First-principles data

Compound  Symmetry  Case  Theory  Remark  Result  experiment
HInO$_{2}$(110)  Pmn2$_{1}$  13.6 Å thin film  revPBE+D3(BJ)  doubtful: it includes the strain energy of another functional's geometry  surface energy σ 1.2 J m-2  -
B$_{4}$V$_{3}$(100)  Immm  4.4 Å thin film  r²SCAN  doubtful: it includes the strain energy of another functional's geometry  surface energy σ 4.0 J m-2  -
ReO3-type AlF$_{3}$  -  Zn atom occupying an Al lattice site (Zn$_\text{Al}$), 25% Zn substitution  PBE  -  net magnetic moment of the simulation cell (spin only) 1 μB; maximum atom-resolved spin moment 0.144 μB  -
β-Sn(001)  -  4.0 Å thin film  LDA (VWN)  doubtful: it includes the strain energy of another functional's geometry  surface energy σ 0.7 J m-2  Sn (I41/amd): mean surface energy 0.673 J/m² (at melting point, in vacuum, zero creep)
C$_{3}$Si(11-20)  R3m  5.7 Å thin film  PW91  -  electron affinity 4.5 eV  -
Al4AsP3  P-43m  neutral Al-on-P antisite, 32-atom cell, from the pure elements  r²SCAN  doubtful: it includes the strain energy of another functional's geometry  formation energy 4.5 eV  -
CdMg$_{2}$O$_{4}$Zn  Cm  neutral vacant Zn site (Va$_\text{Zn}$) (site 1 of 2), 32-atom host supercell, chemical potentials taken from the elemental phases  MACE-MPA-0 (machine-learned potential)  -  formation energy 3.3 eV  -
β-O$_{2}$Sb(001)  -  14.3 Å thin film  PBEsol  -  electron work function 6.4 eV  -
InAlN2  P3m1  (11-20) surface, 8.2 Å film  LDA  -  mean nearest-neighbour (NN) spacing 1.905 Å; slab thickness between the outermost nuclei 6.925 Å; minimum nearest-neighbour distance 1.797 Å  -
Al$_{2}$BiLaO$_{6}$(100)  I-42m  10.7 Å thin film  LDA  -  ionization potential 6.4 eV  -
GdYSb2  R-3m  (11-20) surface, 4.4 Å film  PBE  -  electron affinity 3.8 eV  -
ordered Hf$_{0.8}$Zr$_{0.2}$Se$_{2}$  C2/m  sheet, 2-layer  r²SCAN+D3(BJ)  -  ionization potential 5.9 eV  -